{"formula": "PdSi (palladium monosilicide)", "sg": "Pnma", "case": "isolated 1.21 nm thick (010) slab, 7 atomic layers, 300 K, current along [100]", "xc": "r2SCAN", "remark": "not checked against measurements", "ballistic electrical conductance per unit transverse length [G₀/nm]": 8.80, "Sharvin conductance per unit cross section GSh/A [×10¹⁵ S/m²]": 0.565, "ballistic conductance per unit area relative to bulk": 0.933, "ratio of electrical conductivity to that of the bulk for a common constant relaxation time": 0.604}
{"formula": "Co (cobalt)", "sg": "P6₃/mmc", "case": "isolated 1.84 nm thick (11-20) slab, 15 atomic layers, 300 K, current along [1-100]", "xc": "RPBE on rescaled PBEsol geometries", "remark": "not checked against measurements; a lower magnetic state may have been missed", "width-normalized ballistic conductance at ΔEF = -0.2 eV [G₀/nm]": 19.7, "width-normalized ballistic conductance at ΔEF = -0.1 eV [G₀/nm]": 18.9, "width-normalized ballistic conductance at ΔEF = +0.1 eV [G₀/nm]": 19.0, "width-normalized ballistic conductance at ΔEF = +0.2 eV [G₀/nm]": 19.2}
{"formula": "PtAl₂ (platinum dialuminide)", "sg": "Fm-3m", "case": "isolated 0.79 nm thick (100) slab, 5 atomic layers, both faces Al-terminated, 300 K, current along [011]", "xc": "RPBE on rescaled r2SCAN geometries", "remark": "not checked against measurements", "ballistic electrical conductance per unit transverse length [G₀/nm]": 7.94, "Sharvin conductance per unit cross section GSh/A [×10¹⁵ S/m²]": 0.772, "ballistic conductance per unit area relative to bulk": 0.893, "ratio of electrical conductivity to that of the bulk for a common constant relaxation time": 0.837}
{"formula": "Al₃Hf", "sg": "I4/mmm", "case": "isolated 1.99 nm thick (001) slab, D022 structure, 9 atomic layers, both faces Al-terminated, 300 K, current along [110]", "xc": "PBEsol on rescaled r2SCAN geometries", "remark": "not checked against measurements", "ballistic electrical conductance per unit transverse length [G₀/nm]": 10.2, "Sharvin conductance per unit cross section GSh/A [×10¹⁵ S/m²]": 0.398, "ballistic conductance per unit area relative to bulk": 0.861, "ratio of electrical conductivity to that of the bulk for a common constant relaxation time": 0.617}
{"formula": "MoSi₂ (molybdenum disilicide)", "sg": "I4/mmm", "case": "isolated 1.19 nm thick (101) slab, 12 atomic layers, both faces Si-terminated and cut 0.99 Å above the next Mo layer, with 7.4 Cl atoms/nm² adsorbed in an ordered layer on the top face, 300 K, current along [010]", "xc": "r2SCAN", "remark": "not checked against measurements; the adsorbed atoms are so close that they probably repel and overlap", "width-normalized ballistic conductance at ΔEF = -0.2 eV [G₀/nm]": 5.61, "width-normalized ballistic conductance at ΔEF = -0.1 eV [G₀/nm]": 4.89, "width-normalized ballistic conductance at ΔEF = +0.1 eV [G₀/nm]": 4.00, "width-normalized ballistic conductance at ΔEF = +0.2 eV [G₀/nm]": 3.59}
{"formula": "NiSi (nickel monosilicide)", "sg": "Pnma", "case": "isolated 1.28 nm thick (100) slab, 20 atomic layers, both faces Si-terminated and cut 0.87 Å above the next Ni layer, with 5.4 N atoms/nm² adsorbed in an ordered layer on the top face, 300 K, current along [010]", "xc": "RPBE on rescaled r2SCAN geometries", "remark": "not checked against measurements; partly reconstructed from the ideal cut; functionals differ widely on its moments", "width-normalized ballistic conductance at ΔEF = -0.2 eV [G₀/nm]": 8.76, "width-normalized ballistic conductance at ΔEF = -0.1 eV [G₀/nm]": 8.55, "width-normalized ballistic conductance at ΔEF = +0.1 eV [G₀/nm]": 8.96, "width-normalized ballistic conductance at ΔEF = +0.2 eV [G₀/nm]": 8.81}
{"formula": "Pt₂Al₃", "sg": "P-3m1", "case": "isolated 1.06 nm thick (01-12) slab, 15 atomic layers, 300 K, current along [2-1-10]", "xc": "PBEsol + non-self-consistent spin-orbit coupling on rescaled r2SCAN geometries", "remark": "not checked against measurements", "ballistic electrical conductance per unit transverse length [G₀/nm]": 6.24, "Sharvin conductance per unit cross section GSh/A [×10¹⁵ S/m²]": 0.458, "ballistic conductance per unit area relative to bulk": 0.958, "ratio of electrical conductivity to that of the bulk for a common constant relaxation time": 0.643}
{"formula": "HfN (hafnium mononitride)", "sg": "Fm-3m", "case": "isolated 1.8 nm thick (100) slab, 8 atomic layers, 300 K, current along [001]", "xc": "PBEsol + non-self-consistent spin-orbit coupling on rescaled r2SCAN geometries", "remark": "not checked against measurements", "width-normalized ballistic conductance at ΔEF = -0.2 eV [G₀/nm]": 20.7, "width-normalized ballistic conductance at ΔEF = -0.1 eV [G₀/nm]": 20.6, "width-normalized ballistic conductance at ΔEF = +0.1 eV [G₀/nm]": 20.8, "width-normalized ballistic conductance at ΔEF = +0.2 eV [G₀/nm]": 21.2}
{"formula": "Ru₂Al₃", "sg": "I4/mmm", "case": "isolated 0.87 nm thick (110) slab, 4 atomic layers, 300 K, current along [1-10]", "xc": "r2SCAN", "remark": "not checked against measurements", "ballistic electrical conductance per unit transverse length [G₀/nm]": 5.99, "Sharvin conductance per unit cross section GSh/A [×10¹⁵ S/m²]": 0.534, "ballistic conductance per unit area relative to bulk": 1.04, "ratio of electrical conductivity to that of the bulk for a common constant relaxation time": 0.713}
{"formula": "Ni₂Al₃", "sg": "P-3m1", "case": "isolated 0.8 nm thick (11-20) slab, 4 atomic layers, 300 K, current along [1-100]", "xc": "RPBE on rescaled r2SCAN geometries", "remark": "not checked against measurements", "ballistic electrical conductance per unit transverse length [G₀/nm]": 6.95, "Sharvin conductance per unit cross section GSh/A [×10¹⁵ S/m²]": 0.662, "ballistic conductance per unit area relative to bulk": 1.13, "ratio of electrical conductivity to that of the bulk for a common constant relaxation time": 0.767}
{"formula": "Au (gold)", "sg": "Fm-3m", "case": "isolated 1.19 nm thick (111) slab, 5 atomic layers, with 6.8 F atoms/nm² adsorbed in an ordered layer on the top face, 300 K, current along [10-1]", "xc": "PBEsol on rescaled r2SCAN geometries", "remark": "not checked against measurements", "ballistic electrical conductance per unit transverse length [G₀/nm]": 9.61, "Sharvin conductance per unit cross section GSh/A [×10¹⁵ S/m²]": 0.632, "ballistic conductance per unit area relative to bulk": 0.688, "ratio of electrical conductivity to that of the bulk for a common constant relaxation time": 0.530, "ballistic conductance relative to the clean film along the same crystal direction": 0.674}
{"formula": "Cu (copper)", "sg": "Fm-3m", "case": "isolated 1.24 nm thick (111) slab, 6 atomic layers, with 9 Cl atoms/nm² adsorbed in an ordered layer on the top face, 300 K, current along [10-1]", "xc": "r2SCAN", "remark": "not checked against measurements; the adsorbed atoms are so close that they probably repel and overlap", "width-normalized ballistic conductance at ΔEF = -0.2 eV [G₀/nm]": 15.7, "width-normalized ballistic conductance at ΔEF = -0.1 eV [G₀/nm]": 16.4, "width-normalized ballistic conductance at ΔEF = +0.1 eV [G₀/nm]": 15.8, "width-normalized ballistic conductance at ΔEF = +0.2 eV [G₀/nm]": 15.1}
{"formula": "Al3Ir", "sg": "P63/mmc", "case": "free-standing 0.43 nm thick (11-20) film, 2 atomic layers, 300 K, current along [1-100]", "xc": "r2SCAN", "remark": "not checked against measurements", "ballistic electrical conductance per unit transverse length [G₀/nm]": 2.79, "Sharvin conductance per unit cross section GSh/A [×10¹⁵ S/m²]": 0.506, "ballistic conductance per unit area relative to bulk": 2.16, "ratio of electrical conductivity to that of the bulk for a common constant relaxation time": 1.52}
{"formula": "NbAs", "sg": "I41md", "case": "free-standing 0.69 nm thick (100) film, 4 atomic layers, 300 K, current along [010]", "xc": "r2SCAN", "remark": "not checked against measurements; magnetic here, unlike the bulk, perhaps spuriously; functionals differ widely on its moments; another spin state competes", "ballistic electrical conductance per unit transverse length [G₀/nm]": 3.73, "Sharvin conductance per unit cross section GSh/A [×10¹⁵ S/m²]": 0.417, "ballistic conductance per unit area relative to bulk": 8.26, "ratio of electrical conductivity to that of the bulk for a common constant relaxation time": 4.64, "relative contribution of the majority spin channel to the total ballistic conductance [%]": 39}
{"formula": "CuAl₂ (copper dialuminide)", "sg": "I4/mcm", "case": "isolated 4.8 nm thick (110) slab, 45 atomic layers, both faces Al-terminated and cut 1.35 Å above the next Al layer, 300 K, current along [1-1-1]", "xc": "RPBE on rescaled r2SCAN geometries", "remark": "not checked against measurements", "width-normalized ballistic conductance at ΔEF = -0.2 eV [G₀/nm]": 50.0, "width-normalized ballistic conductance at ΔEF = -0.1 eV [G₀/nm]": 49.3, "width-normalized ballistic conductance at ΔEF = +0.1 eV [G₀/nm]": 48.8, "width-normalized ballistic conductance at ΔEF = +0.2 eV [G₀/nm]": 47.7}
{"formula": "Ti (titanium)", "sg": "P6₃/mmc", "case": "isolated 3.94 nm thick (0001) slab, 17 atomic layers, 300 K, current along [1-100]", "xc": "RPBE on rescaled r2SCAN geometries", "remark": "not checked against measurements; functionals differ widely on its moments", "ballistic electrical conductance per unit transverse length [G₀/nm]": 30.4, "Sharvin conductance per unit cross section GSh/A [×10¹⁵ S/m²]": 0.592, "ballistic conductance per unit area relative to bulk": 0.984, "ratio of electrical conductivity to that of the bulk for a common constant relaxation time": 0.884, "relative contribution of the majority spin channel to the total ballistic conductance [%]": 51}
{"formula": "IrSi (iridium monosilicide)", "sg": "Pnma", "case": "isolated 1.66 nm thick (101) slab, 24 atomic layers, both faces Ir-terminated and cut 0.21 Å above the next Si layer, 300 K, current along [10-1]", "xc": "r2SCAN", "remark": "not checked against measurements; magnetic here, unlike the bulk, perhaps spuriously; functionals differ widely on its moments", "width-normalized ballistic conductance at ΔEF = -0.2 eV [G₀/nm]": 7.01, "width-normalized ballistic conductance at ΔEF = -0.1 eV [G₀/nm]": 5.93, "width-normalized ballistic conductance at ΔEF = +0.1 eV [G₀/nm]": 4.06, "width-normalized ballistic conductance at ΔEF = +0.2 eV [G₀/nm]": 3.88}
{"formula": "Mo3Si", "sg": "Pm-3n", "case": "free-standing 1.16 nm thick (100) film, 9 atomic layers, both faces Mo/Si-terminated, 300 K, current along the less conductive in-plane <100> axis", "xc": "PBEsol + non-self-consistent spin-orbit coupling on rescaled r2SCAN geometries", "remark": "not checked against measurements", "width-normalized ballistic conductance at ΔEF = -0.2 eV [G₀/nm]": 9.41, "width-normalized ballistic conductance at ΔEF = -0.1 eV [G₀/nm]": 10.5, "width-normalized ballistic conductance at ΔEF = +0.1 eV [G₀/nm]": 9.95, "width-normalized ballistic conductance at ΔEF = +0.2 eV [G₀/nm]": 9.87}
{"formula": "Ta₂N (ditantalum nitride)", "sg": "P-3m1", "case": "isolated 2.94 nm thick (0001) slab, 18 atomic layers, both faces Ta-terminated and cut 1.26 Å above the next N layer, 300 K, current along [11-20]", "xc": "PBEsol on rescaled r2SCAN geometries", "remark": "not checked against measurements", "width-normalized ballistic conductance at ΔEF = -0.2 eV [G₀/nm]": 24.3, "width-normalized ballistic conductance at ΔEF = -0.1 eV [G₀/nm]": 21.3, "width-normalized ballistic conductance at ΔEF = +0.1 eV [G₀/nm]": 22.0, "width-normalized ballistic conductance at ΔEF = +0.2 eV [G₀/nm]": 22.5}
{"formula": "Al₃Ti (titanium trialuminide)", "sg": "I4/mmm", "case": "isolated 2.88 nm thick (101) slab, D022 structure, 33 atomic layers, both faces Al-terminated and cut 0.87 Å above the next Al layer, 300 K, current along [1-1-1]", "xc": "PBEsol on rescaled r2SCAN geometries", "remark": "not checked against measurements", "ballistic electrical conductance per unit transverse length [G₀/nm]": 15.4, "Sharvin conductance per unit cross section GSh/A [×10¹⁵ S/m²]": 0.415, "ballistic conductance per unit area relative to bulk": 0.807, "ratio of electrical conductivity to that of the bulk for a common constant relaxation time": 0.662}
{"formula": "Al₂Sc", "sg": "Fd-3m", "case": "isolated 1.69 nm thick (110) slab, 13 atomic layers, both faces Al-terminated, 300 K, current along [1-10]", "xc": "PBEsol on rescaled r2SCAN geometries", "remark": "not checked against measurements", "width-normalized ballistic conductance at ΔEF = -0.2 eV [G₀/nm]": 11.6, "width-normalized ballistic conductance at ΔEF = -0.1 eV [G₀/nm]": 10.7, "width-normalized ballistic conductance at ΔEF = +0.1 eV [G₀/nm]": 9.00, "width-normalized ballistic conductance at ΔEF = +0.2 eV [G₀/nm]": 8.32}
{"formula": "Rh", "sg": "Fm-3m", "case": "free-standing 1.21 nm thick (110) film, 9 atomic layers, with 9.8 N atoms/nm² adsorbed in an ordered layer on the top face, 300 K, current along [001]", "xc": "RPBE on rescaled r2SCAN geometries", "remark": "not checked against measurements; functionals differ widely on its moments", "ballistic electrical conductance per unit transverse length [G₀/nm]": 17.4, "Sharvin conductance per unit cross section GSh/A [×10¹⁵ S/m²]": 1.10, "ballistic conductance per unit area relative to bulk": 0.472, "ratio of electrical conductivity to that of the bulk for a common constant relaxation time": 0.203, "ballistic conductance relative to the clean film along the same crystal direction": 0.692}
{"formula": "Nb₃Al (triniobium aluminide)", "sg": "Pm-3n", "case": "isolated 1.09 nm thick (111) slab, 15 atomic layers, both faces Al-terminated, 300 K, current along [10-1]", "xc": "r2SCAN", "remark": "not checked against measurements", "width-normalized ballistic conductance at ΔEF = -0.2 eV [G₀/nm]": 3.90, "width-normalized ballistic conductance at ΔEF = -0.1 eV [G₀/nm]": 3.38, "width-normalized ballistic conductance at ΔEF = +0.1 eV [G₀/nm]": 3.05, "width-normalized ballistic conductance at ΔEF = +0.2 eV [G₀/nm]": 2.76}
{"formula": "W (tungsten)", "sg": "Im-3m", "case": "isolated 4.94 nm thick (110) slab, 22 atomic layers, 300 K, current along [001]", "xc": "RPBE on rescaled r2SCAN geometries", "remark": "not checked against measurements", "width-normalized ballistic conductance at ΔEF = -0.2 eV [G₀/nm]": 56.9, "width-normalized ballistic conductance at ΔEF = -0.1 eV [G₀/nm]": 56.7, "width-normalized ballistic conductance at ΔEF = +0.1 eV [G₀/nm]": 65.7, "width-normalized ballistic conductance at ΔEF = +0.2 eV [G₀/nm]": 72.0}
{"formula": "TaP (tantalum phosphide)", "sg": "I4₁md", "case": "isolated 0.57 nm thick (001) slab, 4 atomic layers, unlike faces with the top one Ta-terminated, with 9 Cl atoms/nm² adsorbed in an ordered layer on the top face, 300 K, current along the more conductive in-plane <100> axis", "xc": "r2SCAN", "remark": "not checked against measurements", "width-normalized ballistic conductance at ΔEF = -0.2 eV [G₀/nm]": 5.40, "width-normalized ballistic conductance at ΔEF = -0.1 eV [G₀/nm]": 5.43, "width-normalized ballistic conductance at ΔEF = +0.1 eV [G₀/nm]": 5.91, "width-normalized ballistic conductance at ΔEF = +0.2 eV [G₀/nm]": 5.50}
{"formula": "MoP (molybdenum phosphide)", "sg": "P-6m2", "case": "isolated 1.13 nm thick (11-20) slab, 7 atomic layers, with 5.6 Cl atoms/nm² adsorbed in an ordered layer on the top face, 300 K, current along [1-100]", "xc": "PBEsol + non-self-consistent spin-orbit coupling on rescaled r2SCAN geometries", "remark": "not checked against measurements; functionals differ widely on its moments; the adsorbed atoms are so close that they probably repel and overlap; run without spin, though it may be magnetic", "ballistic electrical conductance per unit transverse length [G₀/nm]": 4.72, "Sharvin conductance per unit cross section GSh/A [×10¹⁵ S/m²]": 0.325, "ballistic conductance per unit area relative to bulk": 0.525, "ratio of electrical conductivity to that of the bulk for a common constant relaxation time": 0.173, "ballistic conductance relative to the clean film along the same crystal direction": 1.38}
{"formula": "Ir (iridium)", "sg": "Fm-3m", "case": "isolated 3.95 nm thick (110) slab, 29 atomic layers, 300 K, current along [1-10]", "xc": "RPBE on rescaled r2SCAN geometries", "remark": "not checked against measurements; a lower magnetic state may have been missed", "width-normalized ballistic conductance at ΔEF = -0.2 eV [G₀/nm]": 76.3, "width-normalized ballistic conductance at ΔEF = -0.1 eV [G₀/nm]": 76.9, "width-normalized ballistic conductance at ΔEF = +0.1 eV [G₀/nm]": 81.4, "width-normalized ballistic conductance at ΔEF = +0.2 eV [G₀/nm]": 83.4}
{"formula": "RhSi", "sg": "Pnma", "case": "free-standing 0.31 nm thick (010) film, 2 atomic layers, 300 K, current along [100]", "xc": "RPBE on rescaled r2SCAN geometries", "remark": "not checked against measurements; very sensitive to the Fermi level", "ballistic electrical conductance per unit transverse length [G₀/nm]": 1.38, "Sharvin conductance per unit cross section GSh/A [×10¹⁵ S/m²]": 0.342, "ballistic conductance per unit area relative to bulk": 2.96, "ratio of electrical conductivity to that of the bulk for a common constant relaxation time": 5.95}